Simulation summary

CaF2 (111) on hexagonal GaN (0001)A / r2SCAN+rVV10 / W_sep 1.26 J/m² / minimum distance across the interface d_min 1.97 Å / interface dipole (ID) 0.817 eV
Sb2S3 (100) on Sb2AsS2 (20-1) / r2SCAN+rVV10 / W_sep 0.340 J/m² / minimum distance across the interface d_min 3.09 Å / interface dipole (ID) 0.0685 eV
MnPd (110) on α-W (110) / r2SCAN+rVV10 / W_sep 4.11 J/m² / minimum distance across the interface d_min 2.60 Å / Φ(MnPd) − Φ(W) -0.662 eV
P4/mmm MnPt(110) on Pm-3m Fe4N(110) / r2SCAN+rVV10 / W_sep 3.41 J/m² / minimum distance across the interface d_min 2.39 Å / Φ(MnPt) − Φ(Fe4N) 0.511 eV
LaSF (001) on SrTiO3 (100) / r2SCAN+rVV10 / W_sep 0.879 J/m² / minimum distance across the interface d_min 2.61 Å / interface dipole (ID) -0.411 eV
K2S3 (010) on MnS (100) / r2SCAN+rVV10 / W_sep 0.601 J/m² / minimum distance across the interface d_min 2.68 Å / interface dipole (ID) -2.47 eV
Rh2P (110) on Co2MnSi (110) / r2SCAN+rVV10 / W_sep 4.45 J/m² / minimum distance across the interface d_min 2.34 Å / Φ(Rh2P) − Φ(Co2MnSi) 0.0888 eV
Pm-3m ScPt3(100) on R-3m Th3N4(0001) / r2SCAN+rVV10 (remark: this method failed a lab check: work of separation) / W_sep 2.00 J/m²
Ti2InN (0001) on Ba3SnO (110) / r2SCAN+rVV10 / W_sep 1.07 J/m² / minimum distance across the interface d_min 3.37 Å / Φ(Ti2InN) − Φ(Ba3SnO) 3.15 eV
I4/mmm Rb2HgO2(101) on P63/mmc MoTe2(0001) / r2SCAN+rVV10 / W_sep 0.225 J/m² / minimum distance across the interface d_min 3.50 Å / interface dipole (ID) -1.07 eV
CaMg2As2 (0001) on ZnGeO3 (0001) / r2SCAN+rVV10 / W_sep 1.35 J/m² / minimum distance across the interface d_min 2.02 Å / interface dipole (ID) -0.200 eV
TaGe2 (0001) on Os (0001) / r2SCAN+rVV10 / W_sep 4.92 J/m² / minimum distance across the interface d_min 2.62 Å / Φ(TaGe2) − Φ(Os) -1.12 eV
Fm-3m HfO2(111) on Pmc21 AlGaN2(010) [wurtzite (10-10)] / r2SCAN+rVV10 / W_sep 1.73 J/m² / minimum distance across the interface d_min 1.93 Å / interface dipole (ID) -0.00314 eV
SnO2 (100) on PdS (110), coincidence cell 2 / r2SCAN+rVV10 / W_sep 0.764 J/m² / minimum distance across the interface d_min 2.11 Å / interface dipole (ID) 0.662 eV
PrH2 (111) on CaGeN2 (110) / r2SCAN+rVV10 (remark: this method failed a lab check: work of separation) / W_sep 1.57 J/m²
GaAsO4 (0001) on WSe2 (0001) / r2SCAN+rVV10 / W_sep 0.316 J/m² / minimum distance across the interface d_min 2.84 Å / interface dipole (ID) 0.679 eV